We ran transition-state theory on r²SCAN+rVV10 on the etch step *WO2 + *O → WO3(g) (the W is an adatom, and takes O from the terrace) on W(110) with 3.5 O per nm² on its terrace (1.13 nm² cell) (remark: not checked against measurements; the products lie above the transition state) and found that its log10 k for crossing the barrier at 25 °C (k in s⁻¹) is -0.1, its log10 k for crossing the barrier at 250 °C (k in s⁻¹) is 5.7 and its log10 k for crossing the barrier at 600 °C (k in s⁻¹) is 8.8.

We ran transition-state theory on RPBE//r²SCAN+rVV10 on the reaction SiH2Cl* → SiHCl* + H* (decomposition of an adsorbed fragment; the group's H moves to a surface Ge atom that is three or more bonds from its site, and its Si atom bonds to a surface Ge atom that is three or more bonds from its site) at the two atoms of one dimer (Ge-SiH2Cl and Ge-Cl) on otherwise clean 1 ML Ge/Si(001)-(2×1) (periodic surface cell, 2.36 nm²) (remark: r2SCAN+rVV10 missed its lab check on barriers; a lower path may exist; a state with two lone dangling bonds may have a lower, spin-polarized form) and found that its log10 k (k in s⁻¹) at 400 °C is -5.4, its log10 k (k in s⁻¹) at 600 °C is -1.4, its log10 k (k in s⁻¹) at 800 °C is 1.1 and its log10 k (k in s⁻¹) at 1000 °C is 2.9.

When the reaction Sc (adatom) + Al (top layer) → Sc (top layer) + Al (adatom) (an adatom's exchange into the top layer) on AlN(10-10) surface without adsorbates (periodic surface cell, 1.23 nm²) is calculated with transition-state theory on RPBE//r²SCAN+rVV10 (remark: not checked against measurements), the log10 k (k in s⁻¹) at 1100 °C is 7.7, the log10 k (k in s⁻¹) at 1350 °C is 8.6 and the log10 k (k in s⁻¹) at 1600 °C is 9.2.

When the reaction H* + H* → H2(g) (recombinative desorption) at two neighbouring top atoms (Si-H and Si-H) on H-passivated Si(111) (periodic surface cell, 1.15 nm²) is calculated with transition-state theory on HSE06-D3(BJ)//r²SCAN+rVV10 (remark: r2SCAN+rVV10 missed its lab check on barriers), the log10 k (k in s⁻¹) at 400 °C is -3.7, the log10 k (k in s⁻¹) at 600 °C is 0.3, the log10 k (k in s⁻¹) at 800 °C is 2.9 and the log10 k (k in s⁻¹) at 1000 °C is 4.7.

When the reaction O-H* + CoCp2 → O-Co(C5H5)* + CpH (first ligand exchange) on α-cristobalite SiO2(101) surface with a single-silanol density of 4.9 nm⁻² (periodic surface cell, 1.63 nm²) is calculated with transition-state theory on rev-vdW-DF2//r²SCAN+rVV10 (remark: r2SCAN+rVV10 missed its lab check on barriers; a higher saddle may lie on the way; a spin crossing wasn't calculated; the products lie above the transition state), the log10 of the surface reaction rate constant in s⁻¹, starting from the adsorbed state, at 100 °C is -2.3, the log10 of the surface reaction rate constant in s⁻¹, starting from the adsorbed state, at 200 °C is 0.8, the log10 of the surface reaction rate constant in s⁻¹, starting from the adsorbed state, at 300 °C is 2.8 and the log10 of the surface reaction rate constant in s⁻¹, starting from the adsorbed state, at 400 °C is 4.2.

We ran transition-state theory on ωB97M-V//r²SCAN+rVV10 on the reaction HfCl4 → HfCl3* + Cl* (dissociative adsorption) on adsorbate-free anatase TiO2(101) (periodic surface cell, 1.16 nm²) (remark: r2SCAN+rVV10 missed its lab check on barriers; a higher saddle may lie on the way) and found that its log10 of the surface reaction rate constant in s⁻¹, starting from the adsorbed state, at 100 °C is -0.3, its log10 of the surface reaction rate constant in s⁻¹, starting from the adsorbed state, at 200 °C is 2.7, its log10 of the surface reaction rate constant in s⁻¹, starting from the adsorbed state, at 300 °C is 4.6 and its log10 of the surface reaction rate constant in s⁻¹, starting from the adsorbed state, at 400 °C is 5.9.

We ran transition-state theory on rev-vdW-DF2//r²SCAN+rVV10 on the reaction O-H* + O-HfI3* → (O)2HfI2* + HI (later ligand exchange; following O-H* + HfI4 → O-HfI3* + HI; the grafted Hf is bonded to two O and one OH of the surface) on hydroxylated monoclinic HfO2(-111) with 2.3 terminal and 2.3 bridging OH/nm² (periodic surface cell, 1.31 nm²) (remark: r2SCAN+rVV10 missed its lab check on barriers; the products lie above the transition state) and found that its log10 k (k in s⁻¹) at 100 °C is 0.0, its log10 k (k in s⁻¹) at 200 °C is 2.8, its log10 k (k in s⁻¹) at 300 °C is 4.7 and its log10 k (k in s⁻¹) at 400 °C is 5.9.

When the reaction CH3* → CH2* + H* (decomposition of an adsorbed fragment; the group's H moves to a surface C atom that is two bonds from its site) at two neighbouring top atoms (C-CH3 and bare C) on otherwise H-passivated 4H-SiC(000-1) (periodic surface cell, 0.98 nm²) is calculated with transition-state theory on RPBE//r²SCAN+rVV10 (remark: r2SCAN+rVV10 missed its lab check on barriers), the log10 k (k in s⁻¹) at 1100 °C is 8.8, the log10 k (k in s⁻¹) at 1350 °C is 9.5 and the log10 k (k in s⁻¹) at 1600 °C is 10.0.

We ran transition-state theory on RPBE//r²SCAN+rVV10 on the etch step *MoO2F + *F → MoO2F2(g) (the Mo is an adatom, and takes F from the terrace) on Mo(110) with its terrace covered by 3.6 F per nm² (1.12 nm^2 surface supercell) (remark: not checked against measurements; the products lie above the transition state) and found that its log10 k_forward (s⁻¹) from the initial state, 25 °C is 4.5, its log10 k_forward (s⁻¹) from the initial state, 250 °C is 8.1 and its log10 k_forward (s⁻¹) from the initial state, 600 °C is 10.0.

When the reaction Si (adatom) + Al (top layer) → Si (top layer) + Al (adatom) (an adatom's exchange into the top layer) on AlAs(110) surface without adsorbates (periodic surface cell, 1.36 nm²) is calculated with transition-state theory on RPBE//r²SCAN+rVV10 (remark: not checked against measurements; a structure isn't fully relaxed), the log10 k (k in s⁻¹) at 400 °C is 4.9, the log10 k (k in s⁻¹) at 550 °C is 6.4 and the log10 k (k in s⁻¹) at 700 °C is 7.4.

We ran transition-state theory on rev-vdW-DF2//r²SCAN+rVV10 on the reaction N-AlEt2* + H → N-AlEt* + C2H6 (ligand's removal by a hydrogen atom; following N-H* + AlEt3 → N-AlEt2* + C2H6; the grafted Al is bonded to one N and one NH2 of the surface) on AlN(10-10) with NH2 on every surface Al and H on every surface N, one per atom (periodic surface cell, 0.93 nm²) (remark: not checked against measurements) and found that its log10 of the surface reaction rate constant in s⁻¹, starting from the adsorbed state, at 300 °C is 7.6 and its log10 of the surface reaction rate constant in s⁻¹, starting from the adsorbed state, at 400 °C is 8.3.

When the reaction H* + H* → H2(g) (recombinative desorption) at two bonded surface atoms (Ga-H and N-H) on otherwise clean GaN(10-10), with one Al atom in the nearest like top site that isn't bonded to the site (periodic surface cell, 1.32 nm²) is calculated with transition-state theory on rev-vdW-DF2//r²SCAN+rVV10 (remark: r2SCAN+rVV10 missed its lab check on barriers), the log10 k (k in s⁻¹) at 700 °C is 1.6, the log10 k (k in s⁻¹) at 900 °C is 3.6 and the log10 k (k in s⁻¹) at 1100 °C is 5.1.

We ran transition-state theory on ωB97M-V//r²SCAN+rVV10 on the reaction N-H* + SiH3(NSi2H6) → N-SiH3* + disilazane (first ligand exchange) on β-Si3N4(0001) surface with 6.0 NH2/nm² and 6.0 NH/nm² (periodic surface cell, 1.50 nm²) (remark: r2SCAN+rVV10 missed its lab check on barriers; a higher saddle may lie on the way; a lower path may exist) and found that its log10 of the surface reaction rate constant in s⁻¹, starting from the adsorbed state, at 300 °C is 1.9 and its log10 of the surface reaction rate constant in s⁻¹, starting from the adsorbed state, at 400 °C is 3.2.

When the reaction O-AlMe2* + H2O → O-AlMe(OH)* + CH4 (co-reactant's ligand exchange; following O-H* + AlMe3 → O-AlMe2* + CH4; the grafted Al is bonded to one O and one OH of the surface) on α-Al2O3(0001), hydroxylated, 15.3 bridging OH groups/nm² (periodic surface cell, 1.37 nm²) is calculated with transition-state theory on ωB97M-V//r²SCAN+rVV10 (remark: r2SCAN+rVV10 missed its lab check on barriers), the log10 of the surface reaction rate constant in s⁻¹, starting from the adsorbed state, at 300 °C is 6.8 and the log10 of the surface reaction rate constant in s⁻¹, starting from the adsorbed state, at 400 °C is 7.5.

When the reaction P (adatom) + Si (top layer) → P (top layer) + Si (adatom) (an adatom's exchange into the top layer) on clean Si(001)-2×1, strained by −1.5% in its plane (2.29 nm² cell) is calculated with transition-state theory on HSE06-D3(BJ)//r²SCAN+rVV10 (remark: not checked against measurements; its electronic state is in doubt), the log10 k (k in s⁻¹) at 400 °C is 5.3, the log10 k (k in s⁻¹) at 600 °C is 7.1, the log10 k (k in s⁻¹) at 800 °C is 8.2 and the log10 k (k in s⁻¹) at 1000 °C is 9.0.

We ran transition-state theory on ωB97M-V//r²SCAN+rVV10 on the reaction O-H* + HfCl4 → O-HfCl3* + HCl (first ligand exchange) on Ge(100)-(2×1), with one OH and one H on each dimer, and every OH on the same side of the row (1.28 nm² cell) (remark: r2SCAN+rVV10 missed its lab check on barriers) and found that its log10 of the surface reaction rate constant in s⁻¹, starting from the adsorbed state, at 100 °C is 1.2, its log10 of the surface reaction rate constant in s⁻¹, starting from the adsorbed state, at 200 °C is 3.7, its log10 of the surface reaction rate constant in s⁻¹, starting from the adsorbed state, at 300 °C is 5.3 and its log10 of the surface reaction rate constant in s⁻¹, starting from the adsorbed state, at 400 °C is 6.5.

When the reaction Mg (adatom) + Ga (top layer) → Mg (top layer) + Ga (adatom) (an adatom's exchange into the top layer) on clean GaN(10-10) (1.32 nm² cell) is calculated with transition-state theory on HSE06-D3(BJ)//r²SCAN+rVV10 (remark: not checked against measurements), the log10 k (k in s⁻¹) at 700 °C is 9.1, the log10 k (k in s⁻¹) at 900 °C is 9.7 and the log10 k (k in s⁻¹) at 1100 °C is 10.2.

We ran transition-state theory on rev-vdW-DF2//r²SCAN+rVV10 on the reaction GeH4(g) → GeH3* + H* (dissociative adsorption) at the two atoms of one dimer (bare Si and bare Si) on adsorbate-free Si(001)-(2×1) with one Sb atom immediately below the reaction site (periodic surface cell, 2.36 nm²) (remark: r2SCAN+rVV10 missed its lab check on barriers; a barrierless path may exist) and found that its log10 of the surface reaction rate constant in s⁻¹, starting from the adsorbed state, at 800 °C is 10.3.

When the reaction N-H* + N-TiCl3* → (N)2TiCl2* + HCl (later ligand exchange; following N-H* + TiCl4 → N-TiCl3* + HCl; the grafted Ti is bonded to one N and two NH of the surface) on TiN(111), with a full layer of NH in the places of the next N (0.93 nm² cell) is calculated with transition-state theory on rev-vdW-DF2//r²SCAN+rVV10 (remark: r2SCAN+rVV10 missed its lab check on barriers; the products lie above the transition state), the lg(k/s⁻¹), intermediate → TS, at 100 °C is 6.7, the lg(k/s⁻¹), intermediate → TS, at 200 °C is 8.0, the lg(k/s⁻¹), intermediate → TS, at 300 °C is 8.8 and the lg(k/s⁻¹), intermediate → TS, at 400 °C is 9.4.

We ran transition-state theory on HSE06-D3(BJ)//r²SCAN+rVV10 on the ligand transfer F* + Al(CH3)3 → CH3* + AlF(CH3)2, which hands CH3 to the added Zr atom (originally bonded to 6 F) on β-ZrF4(100) slab with one ZrF4 unit added (1.54 nm^2 surface supercell) (remark: r2SCAN+rVV10 missed its lab check on barriers; a lower path may exist; the products lie above the transition state) and found that its log10 of the surface reaction rate constant in s⁻¹ at 150 °C, from the adsorbed state is 5.9, its log10 of the surface reaction rate constant in s⁻¹ at 250 °C, from the adsorbed state is 7.2 and its log10 of the surface reaction rate constant in s⁻¹ at 350 °C, from the adsorbed state is 8.1.

When the reaction MoO2Cl2 → MoOCl2* + O* (dissociative adsorption) on clean (111) surface of Ir (periodic surface cell, 1.02 nm²) is calculated with transition-state theory on r²SCAN+rVV10 (remark: this method missed its lab check on barriers; a lower path may exist), the log10 of the surface reaction rate constant in s⁻¹, starting from the adsorbed state, at 100 °C is 9.9, the log10 of the surface reaction rate constant in s⁻¹, starting from the adsorbed state, at 200 °C is 10.6, the log10 of the surface reaction rate constant in s⁻¹, starting from the adsorbed state, at 300 °C is 11.0 and the log10 of the surface reaction rate constant in s⁻¹, starting from the adsorbed state, at 400 °C is 11.3.

When the ligand transfer F* + AlCl(CH3)2 → Cl* + AlF(CH3)2, which hands Cl to a top Zn atom (originally bonded to 5 F) on ZnF2 surface with (110) orientation (1.65 nm^2 surface supercell) is calculated with transition-state theory on rev-vdW-DF2//r²SCAN+rVV10 (remark: r2SCAN+rVV10 missed its lab check on barriers; a higher saddle may lie on the way; a lower path may exist; the products lie above the transition state), the log10 of the surface reaction rate constant in s⁻¹ at 150 °C, from the adsorbed state is 8.1, the log10 of the surface reaction rate constant in s⁻¹ at 250 °C, from the adsorbed state is 8.8 and the log10 of the surface reaction rate constant in s⁻¹ at 350 °C, from the adsorbed state is 9.4.